Simulation summary

When Ga4SiO8 in C2/m is calculated with DFT-r2SCAN, the min. optical phonon freq. at Γ (imag. as negative) is 108.2 cm-1, the mean high-frequency relative permittivity is 3.469 and the orientationally averaged refractive index in the long-wavelength limit is 1.863. When HfAu3 in I4/mmm, No. 139 is calculated with r2SCAN+SOC, the E_f is -0.5 eV atom⁻¹. We ran TASK on reidite (ZrSiO4) in I41/a, No. 88 and found that its calculated lowest direct bandgap is 5.564 eV. When YAlF6 in Fm-3m, No. 225 is calculated with r2SCAN+D3(BJ), the εs is 5. We ran DFT-PBEsol on Nb2RuCu in Cmmm, No. 65 and found that its min. optical phonon freq. at Γ (imag. as negative) is 105.9 cm-1. When ordered Cd0.5Hg0.5S in C2, No. 5 (+1.2% (010) biaxial strain) is calculated with PET-MAD-S 1.6 (machine-learned potential), the volume per atom is 23 A^3/atom. When MgZnHfO4 in Imma is calculated with DFT-PBEsol, the Hill-averaged shear modulus GH is 72.40 GPa, the aggregate Young's modulus Y (VRH) is 187.2 GPa, the VRH Poisson's ratio is 0.293, the longitudinal wave velocity of the polycrystalline aggregate is 6.025 km s⁻¹ and the transverse sound velocity vt of the polycrystalline aggregate is 3.262 km s⁻¹. We ran PET-OMAD-S (machine-learned potential) on ordered SnSe0.6Te0.4 in C2/m, No. 12 and found that its min. optical phonon freq. at Γ (imag. as negative) is 18.38 cm-1. We ran LC-ωPBE on Ba4Ge3O10 in I4/mmm, No. 139 (uniaxially strained by -1.5% along [110]) and found that its volume per atom is 13 A^3/atom. We ran DFT-HSE06 on YRu2AsSi in I4mm, No. 107 and found that its mean density of states in a window of roughly ±0.2 eV centred on EF is 0.279 states/eV per atom. We ran DFT-PBEsol on RhCuAl6 in P4/mmm and found that its min. optical phonon freq. at Γ (imag. as negative) is 88.94 cm-1, its phonon resistivity ρph perpendicular to c at T = 300 K is 17.33 μΩ cm, its phonon-induced electrical resistivity in the c direction at 300 K is 16.60 μΩ cm, its λe-ph is 0.558 and its electron mean free path (EMFP) at 300 K is 6.562 nm. We ran DFT-r2SCAN on ScAl2N3 in P3m1 (at 16 GPa) and found that its calculated band-gap energy is 3.4 eV. We ran rev-vdW-DF2 on Bi2S2BrI in Pmm2, No. 25 and found that its hole effective mass (harmonic mean over directions) is 0.562 m0. We ran PET-OMAD-S (machine-learned potential) on Sn3PbSi2 in Imm2, No. 44 (constrained to the Sn3GeSi2 lattice) (remark: without LO-TO splitting) and found that its highest Γ-point phonon frequency is 361 cm-1. We ran DFT (LDA) on W3Ti in Pm-3n, No. 223 and found that its mean density of states in a window of roughly ±0.2 eV centred on EF is 1.007 states/eV per atom. We ran DFT (LDA) on Ba2LuVO6 in Fm-3m, No. 225 and found that its hole effective mass (harmonic mean over directions) is 1.139 m0. We ran rev-vdW-DF2 on Tl2SnSTe2 in P3m1, No. 156 and found that its mean density of states in a window of roughly ±0.2 eV centred on EF is 0.742 states/eV per atom. We ran DFT-r2SCAN on GaAlBAs3 in P3m1, No. 156 (pressurized to 10 GPa) and found that its min. optical phonon freq. at Γ (imag. as negative) is 54.65 cm-1. When BaMgTeSe in Pm, No. 6 is calculated with DFT-PBEsol, the E_f is -1.4 eV atom⁻¹. When In2SnSe in I-42d is calculated with M06-SX, the calculated lowest direct bandgap is 0.211 eV. When AuIrS2 in R-3m, No. 166 is calculated with DFT-HSE06, the volume per atom is 19 A^3/atom. When CaGeN in P4/nmm, No. 129 is calculated with HISS, the calculated band-gap energy is 0.0 eV. We ran Stillinger-Weber (force field) on ordered Cd0.4Hg0.6S in R3m, No. 160 and found that its volume per atom is 25 A^3/atom. We ran DFT-r2SCAN on PbZn3Se3Te in P3m1, No. 156 (remark: without LO-TO splitting) and found that its highest Γ-point phonon frequency is 207 cm-1.